DFT results

InAl2P2As (I-4m2) by DFT-PBEsol → shear sound speed (polycrystalline) 3.234 km/s, Debye characteristic temperature from elastic data 378.3 K
TaMo2Pt (No. 40) by DFT-r2SCAN → shear sound speed (polycrystalline) 2.657 km/s, Debye characteristic temperature from elastic data 351.3 K
Ta3NbPt4 (Fmm2) by PET-OMAD-S (machine-learned potential) → shear sound speed (polycrystalline) 2.421 km/s, Debye characteristic temperature from elastic data 320.3 K
Ge3STe2 (No. 8) by DFT-PBEsol → shear sound speed (polycrystalline) 2.270 km/s, Debye characteristic temperature from elastic data 259.6 K
GaSc3AlN5 (No. 1) by DFT-PBEsol → shear sound speed (polycrystalline) 3.659 km/s, Debye characteristic temperature from elastic data 523.5 K
Na4AuBr3 (Cmmm) by DFT-PBEsol → shear sound speed (polycrystalline) 1.619 km/s, Debye characteristic temperature from elastic data 181.0 K
Mg4HgSe2Te3 (No. 44) by HSEsol → shear sound speed (polycrystalline) 1.770 km/s, Debye characteristic temperature from elastic data 190.4 K
PbB2ZrSO5 (No. 1) by SevenNet-l3i5 (machine-learned potential) → shear sound speed (polycrystalline) 2.346 km/s, Debye characteristic temperature from elastic data 319.4 K
AlRhF6 (No. 148) by DFT-PBEsol → shear sound speed (polycrystalline) 3.236 km/s, Debye characteristic temperature from elastic data 473.0 K
GaAlBP3 (No. 44) by DFT-PBEsol → shear sound speed (polycrystalline) 4.422 km/s, Debye characteristic temperature from elastic data 566.9 K, direction-averaged hole mass mh (harmonic mean) 0.280 m_e
In2Ga2AlN5 (I-4m2) by DFT-PBEsol → shear sound speed (polycrystalline) 3.633 km/s, Debye characteristic temperature from elastic data 517.5 K
MgZnSeTe (No. 9) by DFT-PBEsol → shear sound speed (polycrystalline) 1.999 km/s, Debye characteristic temperature from elastic data 222.0 K
CrNi5 (No. 189) by DFT-PBEsol → shear sound speed (polycrystalline) 3.113 km/s, Debye characteristic temperature from elastic data 476.4 K
Ca3CdO4 (No. 221) by DFT-PBEsol → shear sound speed (polycrystalline) 3.994 km/s, Debye characteristic temperature from elastic data 556.4 K
InAl3As2Sb2 (Pm) by PET-OMAD-S (machine-learned potential) → shear sound speed (polycrystalline) 2.450 km/s, Debye characteristic temperature from elastic data 270.9 K
NiCu2Ag2 (No. 8) by PET-OMat-S (machine-learned potential) → shear sound speed (polycrystalline) 1.746 km/s, Debye characteristic temperature from elastic data 244.2 K